Simulation summary

According to transition-state theory on RPBE//r2SCAN+rVV10, the reaction O-H* + AsCl3 → O-AsCl2* + HCl (first ligand exchange) on hydroxylated α-Al₂O₃(0001) surface with 15.3 nm⁻² of bridging OH (1.37 nm² cell) (remark: r2SCAN+rVV10 missed its lab check on barriers) has a log10 of the rate of crossing the barrier in s⁻¹ (from the gas at 1 Torr, per free site, 200 °C) of -9.0, a log10 of the rate of crossing the barrier in s⁻¹ (from the gas at 1 Torr, per free site, 300 °C) of -7.3 and a log10 of the rate of crossing the barrier in s⁻¹ (from the gas at 1 Torr, per free site, 400 °C) of -6.1.
At the r2SCAN level, an O atom (bonded to 4 Zn; 2.63 Å from the defect) at an O vacancy holding one H (charge +1; as H on metal; the missing O was bonded to 2 In and 2 Zn; nearest metals Zn at 1.7 Å, In at 2.0 Å, In at 2.6 Å, Zn at 2.8 Å and Zn at 3.0 Å) in amorphous 5:1:6 indium-gallium-zinc oxide (remark: not checked against measurements; a learned potential made the glass; without the cell's charged background, about 0.2 eV higher per unit of positive charge; with the core hole its sign may differ) shows an initial-state O 1s binding-energy shift (relative to its element's mean in the defect-free film) of 0.47 eV and an initial-state O 1s binding-energy shift (relative to the same atom without the defect) of 0.44 eV.
At the r2SCAN ΔSCF on HSE06 geometries level, an added N atom (bonded to 1 Zr at 1.95 Å and 2 Hf at 2.00 to 2.59 Å; 0.8 Å into the orthorhombic Hf0.5Zr0.5O2 from the interface) at an O vacancy with added N (charge -1; 0.8 Å into the orthorhombic Hf0.5Zr0.5O2 from the interface) in a stack of orthorhombic Hf0.5Zr0.5O2(100) on amorphous SiO2 (remark: atoms' shifts narrowly missed their lab check; one small model of the interface; the alloy is an ordered stand-in) shows a core-level N 1s binding energy (from the valence band maximum of orthorhombic Hf0.5Zr0.5O2, calibrated to one measured line) of 392.47 eV.
At the ωB97M-V/C-PCM//B3LYP-D4 level, the aqueous cleavage of the Si-N bond of SiCl(OH)2-NHSiH3 (a cluster model of nitride with leftover Cl) by F⁻ (3 further explicit waters, etchant at 1 mol/L, associative path) (remark: this method missed its lab check; ωB97M-V's Si-N barriers are far below those from measured etch rates) shows a Gibbs energy barrier at 25 °C (largest rise from the reactants or any minimum reached first) of 79.8 kJ/mol and a log10 of the Eyring rate per bond in s⁻¹ (25 °C, 1 mol/L of etchant) of -1.2.